RPBE gives the (0001) facet of hexagonal Ti4Au2SiC2 [P63/mmc, no. 194] (slab: large) an Ead of O using RPBE of 2.55 eV.

RPBE gives the (301) facet of tetragonal TiPt8 [I4/mmm, no. 139] an Ead of O using RPBE of 0.41 eV, a CO adsorption energy (RPBE) of -1.43 eV and a ΔE_O* − ΔE_CO* from RPBE of 1.84 eV.

RPBE predicts that the (001) facet of monoclinic TaPd10Cu4 [C2/m, no. 12] (slab: large) has an Ead of O using RPBE of 1.69 eV, an OH adsorption energy (RPBE) of 1.00 eV and a ΔE_O* − ΔE_OH* from RPBE of 0.69 eV.

RPBE gives the (310) facet of cubic Sc3ZrP4 [Pm-3m, no. 221] (slab: large) an Ead of O using RPBE of -1.11 eV.

RPBE predicts that the (100) facet of orthorhombic Pd3Bi [Pmma, no. 51] has an Ead of O using RPBE of 1.80 eV, an OH adsorption energy (RPBE) of 0.80 eV and a ΔE_O* − ΔE_OH* from RPBE of 1.00 eV.

RPBE predicts that the (001) facet of orthorhombic Nb6Ga5Ge2Si5 [Pmma, no. 51] (slab: large) has an Ead of O using RPBE of 0.23 eV.

RPBE gives the (0001) facet of hexagonal CsTa14Si14N35 [P-6, no. 174] (slab: large) an Ead of O using RPBE of 1.50 eV.

RPBE gives the (130) facet of monoclinic ScHf6TaGe16 [C2, no. 5] an Ead of O using RPBE of -1.33 eV, a CO adsorption energy (RPBE) of -1.51 eV and a ΔE_O* − ΔE_CO* from RPBE of 0.18 eV.

RPBE gives the (111) surface of RhZnSb [F-43m] an Ead of O using RPBE of 1.44 eV, a CO adsorption energy (RPBE) of -1.19 eV and a ΔE_O* − ΔE_CO* from RPBE of 2.63 eV.

RPBE gives the (100) facet of cubic Ti7WC8 [Fm-3m, no. 225] (slab: large) an Ead of O using RPBE of 0.30 eV, an OH adsorption energy (RPBE) of 0.23 eV and a ΔE_O* − ΔE_OH* from RPBE of 0.07 eV.

RPBE predicts that the (0001) facet of trigonal Hf4Sn2N3 [P-3m1, no. 164] (slab: large) has an Ead of O using RPBE of 1.53 eV.

RPBE predicts that the (116) facet of tetragonal Fe9GaGe2 [I4/mmm, no. 139] (remark: relaxed again to a c axis 8% longer than its try's) has an Ead of O using RPBE of -0.63 eV, an Ead of C using RPBE of 1.31 eV and a RPBE adsorption energy of C relative to that of O of 1.94 eV.